Simulation summary

| crystal | space group | case | theory | remark | result |
|---|---|---|---|---|---|
| amorphous InGaZnO4 | - | O atom (bonded to 1 In and 3 Zn; 3.57 Å from the defect) at interstitial H (charge -1; as a hydroxyl; nearest metals Ga at 2.4 Å, Ga at 2.4 Å, Zn at 2.6 Å, Zn at 3.1 Å and Zn at 3.1 Å) | r²SCAN | not checked against measurements; a learned potential made the glass; metals trap two of the electrons, and in HSE06 such forms are almost never as stable as charge +1; includes a lasting rearrangement of the glass; without the cell's charged background, about 0.2 eV higher per unit of positive charge; with the core hole its sign may differ | initial-state O 1s binding-energy shift (relative to its element's mean in the defect-free film) 0.19 eV; initial-state O 1s binding-energy shift (relative to the same atom without the defect) 0.08 eV |
| tetragonal TiPbO3 | P4mm | Mg_i defect | HSE06 | a lower state may be missing; the host's gap is unsure; this method missed its lab check | transition level above valence band (+2/+1) 2.66 eV; transition level below conduction band (+2/+1) 0.49 eV |
| α-cristobalite SiO2(101) with 4.9 Si-H per nm² | - | surface O atom (bonded to 2 Si; 1.5 Å below the surface's top heavy atom; one of 4 alike) | r2SCAN on r2SCAN+rVV10 geometries | - | Bader charge of O (ground state) -1.62 e; Bader charge of O (with the core hole, counting its charge) -0.90 e |
| gaseous WO2Cl2 | - | name: dichlorodioxotungsten | CCSD(T)//ωB97X-D3(BJ) | not checked against measurements | vertical ionization energy 11.90 eV; adiabatic ionization energy 11.60 eV; vertical electron affinity 1.43 eV; adiabatic electron affinity 2.15 eV; anion vertical detachment energy 2.75 eV |
| bare GaN(10-10) | - | etch step COF2(g) → COF (on 1 Ga and 1 N) + F (on 1 Ga) (COF2 breaking its C-F bond), 0.99 nm² cell | RPBE//r2SCAN+rVV10 | not checked against measurements | reaction energy (from the separated reactants to the product) -2.70 eV |
| zinc-blende AlP | F-43m | In on Al's site, neutral, 1e20 defects/cm³ | HSE06 (partly with r2SCAN force constants) + T-matrix and Boltzmann transport | the same calculation in r2SCAN missed its lab check | reduction of the lattice thermal conductivity at 300 K 55 %; added thermal resistivity at 300 K 12 m K/kW |
| the reactant complex of the gas-phase ligand exchange MoOF4 + SiH(CH3)3 → MoH(O)F3 + SiF(CH3)3 | - | singlet | ωB97X-D3(BJ) | - | entropy at 298 K and 1 bar relative to the separated reactants -145.8 J/(mol K); Mo-Si distance (additional bond between the two reactants) 3.49 Å; Mo-Si Mayer bond order (additional bond between the two reactants) 0.14; total Hirshfeld charge on the first reactant's atoms -0.09 e |
| the reaction CH2NH2* → CH2NH* + H* on Rh(111) | - | - | RPBE//rev-vdW-DF2 | - | activation barrier from the adsorbed reactant 1.41 eV |
| SiCl4 on Ru(0001) precovered with 0.25 ML O in hcp sites, (2×2) cell | - | coverage 0.99 per nm², reacted: split into SiCl2 (on O and Ru) and 2 × Cl (on Ru), 2 Si-Cl bonds opened | vdW-DF2 | not checked against measurements; other products may be lower | reactive adsorption energy from the gas (negative if exothermic) -1.57 eV |
| dissociative attachment of a free electron to an isolated FeI molecule producing Fe and I⁻ | - | - | PBE0-D3(BJ)//ωB97X-D3(BJ) | not checked against measurements; a ground state's spin is unsure | thermochemical threshold energy at 0 K -0.55 eV |
| amorphous In-Ga-O with In:Ga = 2:1 | - | O atom (bonded to 3 In; 3.26 Å from the defect) at interstitial H (charge +1; as a hydroxyl; nearest metals Ga at 2.4 Å, In at 2.7 Å, Ga at 2.8 Å, Ga at 3.0 Å and In at 3.2 Å) | r²SCAN | such values missed their lab check; a learned potential made the glass | quadrupole coupling C_Q of ¹⁷O 4.45 MHz; field-gradient asymmetry η 0.52 |
| rutile SnO2 | P4_2/mnm | C_O defect, charge +4 | r²SCAN | such values missed their lab check, which had only other elements; metastable, as the same atoms form a lower defect; a lower, rearranged state exists | initial-state Sn 3d binding-energy shift from the perfect crystal (one atom 2.0 Å from the defect's centre) 1.73 eV; initial-state Sn 3d binding-energy shift from the perfect crystal (one atom 2.5 Å from the defect's centre) 1.95 eV; initial-state Sn 3d binding-energy shift from the perfect crystal (one atom 2.8 Å from the defect's centre) 1.75 eV; initial-state Sn 3d binding-energy shift from the perfect crystal (one atom 3.1 Å from the defect's centre) 1.85 eV; initial-state Sn 3d binding-energy shift from the perfect crystal (one atom 3.6 Å from the defect's centre) 1.61 eV |
| orthorhombic RuNbP | Pnma | r2SCAN structure, axes b < a < c | LAK | - | ballistic conductance per area (across the (001) plane) 0.135 ×10¹⁵ S/m²; ballistic conductance per area (across the (100) plane) 0.186 ×10¹⁵ S/m²; ballistic conductance per area (across the (010) plane) 0.201 ×10¹⁵ S/m²; ballistic conductance per area (across the (110) plane) 0.205 ×10¹⁵ S/m²; ballistic conductance per area (across the (101) plane) 0.169 ×10¹⁵ S/m²; ballistic conductance per area (across the (011) plane) 0.193 ×10¹⁵ S/m² |
| AlH(CH2CHCH2)(ads) → Al(CH2CHCH2)(ads) + H(ads) on IrAl(110) with mixed Al/Ir termination | - | - | harmonic transition-state theory on optB88-vdW//rev-vdW-DF2 | the same calculation in rev-vdW-DF2 missed its lab check on barriers | log10 of the forward rate constant in s⁻¹ (200 °C) 11.5; log10 of the forward rate constant in s⁻¹ (300 °C) 11.7; log10 of the forward rate constant in s⁻¹ (400 °C) 11.9; log10 of the backward rate constant in s⁻¹ (300 °C, per site at unit coverages) 9.8 |
| bare tungsten(110) | - | reaction HfCl4 → HfCl3* + Cl* at a full inhibitor layer of acetic acid (bound by AcOH → C2H3O2* + ½ H2; 7.4 per nm²), 1.48 nm² cell, gas at 10 Pa | transition-state theory on rev-vdW-DF2//r2SCAN+rVV10 | not checked against measurements; from a constrained structure, not a true saddle; the inhibitors move aside, over an unknown barrier; the top may be a constrained point on the way into the layer; with estimated vibrations | Arrhenius activation energy of the reaction from the adsorbed state (250 °C) 1.83 eV; log10 of the rate constant of the reaction from the adsorbed state in s⁻¹ (250 °C) -4.5; log10 of the reverse rate constant in s⁻¹ (250 °C) 8.4; log10 of the forward rate per site in s⁻¹, ignoring the reverse reaction (250 °C) -11.5 |
| one substitutional phosphorus atom on the titanium sublattice 4.6 Å beneath the Si/Ti-terminated (131) facet of TiSi2 in the C54 structure | - | axes a < b < c | rev-vdW-DF2 | this method missed its lab check on pure metals | substitution energy (P taken from gaseous PH3 minus 3/2 H2, Ti returned to solid Ti) 3.30 eV |